First-principles data

According to HSE06 on r²SCAN+rVV10 geometries, 2H-phase WS₂ (P63/mmc) with 2.08% Te-for-S substitution (dopant concentration 7.7×10²⁰ cm⁻³) (bulk layered crystal, periodic array of neutral dopants, at the undoped r2SCAN+rVV10 lattice, no spin-orbit coupling) (remark: not checked against measurements) has a ratio of free-carrier concentration in the host bands to dopant concentration of 0.00, a calculated intrinsic band gap of the host material of 1.576 eV and a calculated bandgap from the top of the filled bands to the bottom of the empty bands in the doped cell, on the sampled k-mesh of 1.495 eV.
According to TASK on r²SCAN geometries, bulk InSb (F-43m) in which 3.12% of the antimony sites are occupied by bismuth (impurity density 4.5×10²⁰ cm⁻³) (periodic array of neutral dopants, at the undoped r2SCAN+rVV10 lattice, no spin-orbit coupling) (remark: not checked against measurements) has a ratio of free-carrier concentration in the host bands to dopant concentration of 0.00.
At the TASK on r²SCAN+rVV10 geometries level, 2H-MoS2 (P63/mmc) with Os on 4.17% of the Mo sites (7.7×10²⁰ cm⁻³) (bulk layered crystal, periodic array of neutral dopants, at the undoped r2SCAN+rVV10 lattice, site symmetry mm2, no spin-orbit coupling) (remark: not checked against measurements; one dopant per cell can't show mixed charge states) shows a ratio of free-carrier concentration in the host bands to dopant concentration of 0.00.
According to TASK on r²SCAN geometries, P-4m2 Si₃Ge with 7.5×10²⁰ V atoms/cm³ occupying 2.08% of the Si positions (ordered alloy, periodic array of neutral dopants, site beside 2 Si and 2 Ge, at the undoped r2SCAN lattice, site symmetry mm2, no spin-orbit coupling) (remark: not checked against measurements; another form is close in energy, and other methods may prefer it; one dopant per cell can't show mixed charge states) has a ratio of free-carrier concentration in the host bands to dopant concentration of 0.00.
According to LAK on r²SCAN+rVV10 geometries, 2H-MoSe2 (P63/mmc) with Te on 2.08% of the Se sites (6.7×10²⁰ cm⁻³) (bulk layered crystal, periodic array of neutral dopants, at the undoped r2SCAN+rVV10 lattice, no spin-orbit coupling) (remark: not checked against measurements) has a ratio of free-carrier concentration in the host bands to dopant concentration of 0.00.
At the r²SCAN level, 4H-SiC (P63mc) with Ti on 6.25% of the C sites (3.0×10²¹ cm⁻³) (periodic array of neutral dopants, site beside 4 Si (quasi-cubic), at the undoped r2SCAN lattice, site symmetry m, no spin-orbit coupling) (remark: not checked against measurements; the structure may be peculiar to so small a cell) shows a ratio of free-carrier concentration in the host bands to dopant concentration of 0.00.
According to LAK on r²SCAN geometries, InP (F-43m) with a substitutional gallium concentration of 1.2×10²¹ cm⁻³ (6.25% of the indium sublattice) (periodic array of neutral dopants, at the undoped r2SCAN+rVV10 lattice, no spin-orbit coupling) (remark: not checked against measurements) has a ratio of free-carrier concentration in the host bands to dopant concentration of 0.00.
At the LAK on r²SCAN geometries level, heavily bismuth-doped GaN (P63mc, 2.78% of the nitrogen replaced, 1.2×10²¹ dopant atoms/cm³) (periodic array of neutral dopants, at the undoped r2SCAN lattice, no spin-orbit coupling) (remark: not checked against measurements) shows a ratio of free-carrier concentration in the host bands to dopant concentration of 0.00.
At the TASK on r²SCAN geometries level, anatase TiO₂ (I41/amd) doped with Ge on 6.25% of the Ti sites (1.8×10²¹ cm⁻³) (periodic array of neutral dopants, at the undoped r2SCAN lattice, no spin-orbit coupling) (remark: not checked against measurements) shows a ratio of free-carrier concentration in the host bands to dopant concentration of 0.00.
According to LAK on r²SCAN geometries, P-4m2 Si₃Ge with 7.5×10²⁰ Pb atoms/cm³ occupying 2.08% of the Si positions (ordered alloy, periodic array of neutral dopants, site beside 2 Si and 2 Ge, at the undoped r2SCAN lattice, site symmetry mm2, no spin-orbit coupling) (remark: not checked against measurements; another form is close in energy, and other methods may prefer it) has a ratio of free-carrier concentration in the host bands to dopant concentration of 0.00.
According to TASK on r²SCAN geometries, MgZnO2 (Pmc21) with Sn on 12.5% of the Zn sites (2.6×10²¹ cm⁻³) (ordered alloy, periodic array of neutral dopants, at the undoped r2SCAN lattice, no spin-orbit coupling) (remark: not checked against measurements; the host is distorted throughout the cell; one dopant per cell can't show mixed charge states) has a ratio of free-carrier concentration in the host bands to dopant concentration of 0.00.
At the TASK on r²SCAN geometries level, In2O3 (Ia-3) with Y on 1.56% of the In sites (4.8×10²⁰ cm⁻³) (periodic array of neutral dopants, site beside 6 O, at the undoped r2SCAN lattice, site symmetry 2, no spin-orbit coupling) (remark: not checked against measurements; another form is close in energy, and other methods may prefer it) shows a ratio of free-carrier concentration in the host bands to dopant concentration of 0.00.
According to r²SCAN, InAs (F-43m) with Y on 1.56% of the In sites (2.8×10²⁰ cm⁻³) (periodic array of neutral dopants, at the undoped r2SCAN+rVV10 lattice, no spin-orbit coupling) (remark: not checked against measurements) has a ratio of free-carrier concentration in the host bands to dopant concentration of 0.00.
According to LAK on r²SCAN geometries, MgZnO₂, Pmc2₁ phase, with 12.5% of Zn replaced by Nb (2.6 × 10^21 cm^-3) (ordered alloy, periodic array of neutral dopants, at the undoped r2SCAN lattice, site symmetry m, no spin-orbit coupling) (remark: not checked against measurements; the host is distorted throughout the cell; another form is close in energy, and other methods may prefer it; one dopant per cell can't show mixed charge states) has a ratio of free-carrier concentration in the host bands to dopant concentration of 0.00.
According to r²SCAN on r²SCAN+rVV10 geometries, HfS2 (P-3m1) with Re on 2.08% of the Hf sites (3.1×10²⁰ cm⁻³) (bulk layered crystal, periodic array of neutral dopants, at the undoped r2SCAN+rVV10 lattice, no spin-orbit coupling) (remark: not checked against measurements; one dopant per cell can't show mixed charge states) has a ratio of free-carrier concentration in the host bands to dopant concentration of 0.00.
According to TASK on r²SCAN geometries, α-Ga2O3 (R-3c) with Sb on 1.56% of the Ga sites (6.5×10²⁰ cm⁻³) (periodic array of neutral dopants, at the undoped r2SCAN lattice, no spin-orbit coupling) (remark: not checked against measurements; one dopant per cell can't show mixed charge states) has a ratio of free-carrier concentration in the host bands to dopant concentration of 0.00.